crystal & space group & case & theory & remark & result \\
\hline
ZrNiSi & I4/mmm & - & PBEsol & - & electronic DOS in a window of about ±0.2 eV centered on the Fermi energy 0.680 states/eV per atom \\
Zr2AgIn & P4/mmm & - & r2SCAN & - & electronic DOS in a window of about ±0.2 eV centered on the Fermi energy 0.769 states/eV per atom; Fermi velocity averaged over the Fermi surface 3.922 10⁵ m/s \\
Co5GeSi4 & #83 & (110) facet, 13.6 Å thick & r2SCAN+rVV10 & - & electronic DOS in a window of about ±0.2 eV centered on the Fermi energy 0.374 states/eV per atom \\
Sr-Mg-Au-Ga compound SrMgAu2Ga2 & #164 & (10-10) facet, 11.6 Å thick & HSE06 & doubtful & electronic DOS in a window of about ±0.2 eV centered on the Fermi energy 0.421 states/eV per atom \\
Mg-Sc-Zr compound MgScZr & - & slab cut parallel to the (100) plane, about 8 Å thick, with lithium in place of the outermost magnesium & r2SCAN & - & electronic DOS in a window of about ±0.2 eV centered on the Fermi energy 0.845 states/eV per atom \\
Ba-Pd-Zn-Al compound BaPdZnAl & #160 & - & LDA & - & electronic DOS in a window of about ±0.2 eV centered on the Fermi energy 0.732 states/eV per atom; Fermi velocity averaged over the Fermi surface 4.870 10⁵ m/s \\
Ru-Co-Ni compound Ru2Co3Ni2 & #160 & (11-20) facet, 6.4 Å thick & PBEsol & - & electronic DOS in a window of about ±0.2 eV centered on the Fermi energy 1.448 states/eV per atom; spin polarisation near the Fermi level -30.67 %; largest single-site spin moment (m_max) 1.779 μ_B \\
Ca-Mg-Pt compound Ca2MgPt2 & - & slab cut parallel to the (100) plane, about 9 Å thick, with barium in place of the outermost calcium & optB88-vdW & doubtful & electronic DOS in a window of about ±0.2 eV centered on the Fermi energy 0.452 states/eV per atom \\
Co-Ga compound CoGa2 & #63 & (001) facet, 22.4 Å thick & r2SCAN+rVV10 & - & electronic DOS in a window of about ±0.2 eV centered on the Fermi energy 0.422 states/eV per atom \\
TaNbPd & P4/nmm & (100) surface, 8.2 Å film & PBEsol & - & electronic DOS in a window of about ±0.2 eV centered on the Fermi energy 0.939 states/eV per atom \\
D019 TiCo3 & - & (10-10) facet, 8.7 Å thick & BEEF-vdW & doubtful & electronic DOS in a window of about ±0.2 eV centered on the Fermi energy 1.310 states/eV per atom; spin polarisation near the Fermi level -61.27 %; largest single-site spin moment (m_max) 1.518 μ_B \\
Hf4NiAl & P4/mcc & (101) surface, 4.1 Å film & HSE06 & - & electronic DOS in a window of about ±0.2 eV centered on the Fermi energy 0.532 states/eV per atom \\
magnesium yttrium platinum silicide (Mg3Y3PtSi2) & #189 & (10-10) facet, 18.6 Å thick & PBEsol & - & electronic DOS in a window of about ±0.2 eV centered on the Fermi energy 0.462 states/eV per atom \\
scandium manganese germanide (Sc2MnGe2) & #127 & (100) facet, 6.5 Å thick & HSE06 & not the ground state & electronic DOS in a window of about ±0.2 eV centered on the Fermi energy 0.357 states/eV per atom; largest single-site spin moment (m_max) 4.448 μ_B \\
Hf-Rh-Cu-Al compound HfRhCuAl & #216 & (110) facet, 6.6 Å thick & PBEsol & - & electronic DOS in a window of about ±0.2 eV centered on the Fermi energy 0.568 states/eV per atom \\
niobium vanadium boride (NbVB) & #139 & (100) facet, 4.9 Å thick & r2SCAN+D3(BJ) & - & electronic DOS in a window of about ±0.2 eV centered on the Fermi energy 0.967 states/eV per atom \\
YGa3Al2 & P-3m1 & (10-10) surface, 15.7 Å film & r2SCAN & - & electronic DOS in a window of about ±0.2 eV centered on the Fermi energy 0.316 states/eV per atom \\
Pd-Cu-Sn compound Pd4Cu3Sn2 & #12 & - & HSE06 & - & electronic DOS in a window of about ±0.2 eV centered on the Fermi energy 0.229 states/eV per atom \\
scandium zirconium telluride (ScZrTe) & #129 & (100) facet, 12.2 Å thick & mBEEF & - & electronic DOS in a window of about ±0.2 eV centered on the Fermi energy 0.763 states/eV per atom \\
YScAuAg & P4mm & (110) surface, 4.9 Å film & PBEsol & - & electronic DOS in a window of about ±0.2 eV centered on the Fermi energy 0.922 states/eV per atom \\
titanium tantalum carbide (Ti2Ta2C3) & #12 & (001) facet, 15.5 Å thick & HSE06 & - & electronic DOS in a window of about ±0.2 eV centered on the Fermi energy 0.350 states/eV per atom \\
Ni-Cu-Al compound Ni2Cu3Al3 & #189 & - & PBEsol & doubtful: the k-mesh, or the interpolation on it, may be too coarse & electronic DOS in a window of about ±0.2 eV centered on the Fermi energy 0.278 states/eV per atom \\
strontium rhodium antimonide (Sr6RhSb2) & - & slab cut parallel to the (10-10) plane, thickness ≈ 8 Å, indices referred to the ordered cell, Ba substituted for the outermost Sr & HISS+SOC & - & electronic DOS in a window of about ±0.2 eV centered on the Fermi energy 0.501 states/eV per atom \\
cadmium nickel fluoride (CdNiF4) & - & slab cut parallel to the (010) plane, approximately 10 Å in thickness, {110}-oriented in the parent tetragonal frame, bromine in place of the outermost fluorine & LDA & - & electronic DOS in a window of about ±0.2 eV centered on the Fermi energy 0.141 states/eV per atom; spin polarisation near the Fermi level -36.48 %; largest single-site spin moment (m_max) 1.635 μ_B \\